[r²SCAN+rVV10] a 3-atom W cluster on monolayer 1T-HfS2 (remark: this method missed its lab check; reactions weren't searched for, so a lower one may exist): relative energy of the surface-bond-cleaving geometry versus the lowest-lying intact geometry = -3.16 eV
[RPBE on rescaled r²SCAN geometries] NiAl (Pm-3m), free-standing 1.29 nm thick (100) film, 9 atomic layers, both faces Al-terminated, with 6.1 O atoms/nm² adsorbed in an ordered layer on the top face, 300 K, current along [011] (remark: not checked against measurements): ballistic electrical conductance per unit width with a rigid -0.2 eV shift of the Fermi level = 13.9 G₀/nm, ballistic electrical conductance per unit width with a rigid -0.1 eV shift of the Fermi level = 13.7 G₀/nm, ballistic electrical conductance per unit width with a rigid +0.1 eV shift of the Fermi level = 14.4 G₀/nm, ballistic electrical conductance per unit width with a rigid +0.2 eV shift of the Fermi level = 14.9 G₀/nm
[transition-state theory on rev-vdW-DF2//r²SCAN+rVV10 (no better than guessing on published processes)] pristine W(110) compared with an amorphous Si3N4 surface carrying 4.3 NH2 and 4.3 NH groups per nm², initial uptake of trichloro(cyclopentadienyl)hafnium after the inhibitor acetic acid (100 Pa; a full layer wherever it stays), precursor supplied at 10 Pa (remark: this method missed its lab check on sticking probabilities; first steps on ideal surfaces, not a film's selectivity; one patch of a glass that a learned potential made; the limits are for a further step that takes 1 s or no time; the slab has a lower form; this approach missed its lab check on selectivity; uptake on Si3N4 may be too low; uptake on W(110) is rough): log10 uptake-rate ratio, W(110) over Si3N4, at 150 °C (lower bound) = -21.1, log10 uptake-rate ratio, W(110) over Si3N4, at 250 °C (lower bound) = -19.2, log10 uptake-rate ratio, W(110) over Si3N4, at 350 °C (lower bound) = -17.9, upper estimate of log10 of the uptake rate on W(110) relative to Si3N4 at 150 °C = -13.5, upper estimate of log10 of the uptake rate on W(110) relative to Si3N4 at 250 °C = -10.6, upper estimate of log10 of the uptake rate on W(110) relative to Si3N4 at 350 °C = -8.5
[rev-vdW-DF2 with HSE06 band edges] β-silicon nitride (P63/m), manganese at an interstitial site, μ_i = μ_i(pure element) for every species (remark: a lower state may be missing; not checked against measurements): formation energy with the Fermi level at midgap = 3.72 eV, thermodynamically stable charge state at E_F = E_VBM + E_g/2 = 1 e
[r²SCAN on r²SCAN+rVV10 geometries] clean (110) surface of tungsten, Cl atom (bonded to 3 W of the surface; one of 2 alike) of reacted MoOCl4 (split into Cl2Mo (on W), O (on W) and 2 × Cl (on W)), surface coverage 0.88 nm⁻² (remark: other products may be lower): net Bader charge of the chlorine atom in the ground state = -0.62 e, Bader atomic charge q(Cl) in the core-hole final state, hole charge counted = -0.10 e, ΔN_Bader of the adsorbate (core-hole state minus ground state, overestimates charge transfer) = 0.57
[rev-vdW-DF2] S in place of one Si atom in the top plane of the Si-terminated TaSi2(10-12) surface, S relaxes off the site (remark: this method missed its lab check on pure metals): reaction energy for substituting S for Si, consuming H2S(g) and releasing H2(g) and Si(s) = -0.93 eV, solute segregation energy (zero at the corresponding site 4.2 Å deep, negative where this site is more stable) = -1.43 eV
[r²SCAN + harmonic transition-state theory] threefold-coordinated Si atom with one dangling bond and three Si neighbours, near the interface between Si2N2O and Si(001), 1.0 Å into the Si from interface 2, total charge 0, reaction: Si• + HF → Si-F + H (remark: one path at one site in one model; a route with other bond changes is lower; the released atom ends up bonded, not free; only H's modes are counted; no tunnelling; not checked against measurements): hydrogen-to-deuterium isotope effect on the forward reaction rate at 125 °C = 4.3, hydrogen-to-deuterium isotope effect on the forward reaction rate at 400 °C = 2.4, KIE (k_H/k_D) of the reverse reaction at 125 °C = 2.6, KIE (k_H/k_D) of the reverse reaction at 400 °C = 1.9
[HSE06 (partly with r²SCAN force constants) + T-matrix and Boltzmann transport] B1 magnesium oxide, gold substituting for magnesium, BTE-RTA, T = 300 K, q = -1, n_def = 1e20 cm⁻³, carrier-phonon scattering not included (remark: the same calculation in r2SCAN missed its lab check on dopants that give free carriers; the defect's scattering is probably a little low; may not be converged in the phonon mesh): phonon frequency at 50% thermal conductivity accumulation = 6.8 THz, phonon mean free path at 50% cumulative thermal conductivity = 24 nm
[r²SCAN] Cu interstitial in a-Y2Si2O7, charge -1 e, most stable site in each amorphous cell, cell-averaged (remark: a learned potential made the glass): QTAIM charge of Cu = -0.05 e, total magnetic moment = 0 μB
[r²SCAN] a-InGaZnO4 model prepared by cooling at 3 K/ps, Zn atom (bonded to 4 O; 3.44 Å from the defect) at an O vacancy (charge +2; the missing O was bonded to 1 In, 2 Ga and 1 Zn; nearest metals In at 2.2 Å, Zn at 2.4 Å, Ga at 2.5 Å, Ga at 2.8 Å and In at 3.1 Å) (remark: not checked against measurements; a learned potential made the glass; without the cell's charged background, about 0.2 eV higher per unit of positive charge; with the core hole its sign may differ): Zn 1s binding energy shift in the initial-state approximation, relative to the Zn mean in the pristine film = 0.20 eV, defect-induced initial-state shift in the Zn 1s binding energy of the same atom = -0.02 eV
[r²SCAN+rVV10//rev-vdW-DF2] reaction MoO(acac)2(OH)* → MoO2(acac)2* + H* on Mo(321), acac: acetylacetonate (remark: this method puts whole depositions too far uphill): reaction energy at infinite separation of the adsorbed species = 0.12 eV
[transition-state theory on rev-vdW-DF2//r²SCAN+rVV10] methylated amorphous SiO2 (a model of SiOCH), with 2.8 Si-CH3 and 1.4 OH per nm², butanal adsorbed, 1.45 nm² cell, gas at 10 Pa (remark: not checked against measurements; one patch of a glass that a learned potential made; the slab may have a lower form): log10 θ_mol,eq (fractional, non-reactive) at 250 °C = -6.3
[PBE0-D3(BJ)//ωB97X-D3(BJ)] gaseous GaMe(tBu), name: (tert-butyl)(methyl)gallium (remark: not checked against measurements): VIE = 6.66 eV, adiabatic ionization potential = 5.72 eV, EA_vert = 0.63 eV, EA_ad = 1.01 eV, negative-ion vertical detachment energy = 1.27 eV
[r²SCAN] a-In–Ga–Zn–O with cation ratio In:Ga:Zn = 10:1:1, O atom (bonded to 3 In at 2.06 to 2.11 Å) (the higher in coupling of 2 such), defect-free quenched configuration #1 (remark: such values missed their lab check; a learned potential made the glass): ¹⁷O quadrupolar coupling constant C_Q = 6.01 MHz, EFG asymmetry parameter η = 0.11
[scalar-relativistic r²SCAN] neutral K atom interacting with a neutral Ba atom in vacuum, in the lowest electronic state located: HOMO level at 1.2 Å separation = -2.99 eV, HOMO level at 1.3 Å separation = -2.74 eV, HOMO level at 1.4 Å separation = -2.55 eV, HOMO level at 1.5 Å separation = -2.51 eV, HOMO level at 1.6 Å separation = -2.21 eV, HOMO level at 1.8 Å separation = -1.99 eV
[DD-PBE0] chlorine interstitial defect in a-Ga-Zn-O, Ga/Zn = 1/2, site where it sits as a chloride ion in charge state -1, Cl bonded to Ga at 2.44 Å and Zn at 2.77 Å, E_F at the CBM, relative to ½Cl2 (remark: a learned potential made the glass; not checked against measurements; one site in one model): defect formation energy E^f[X^q] for q = -1 = -1.92 eV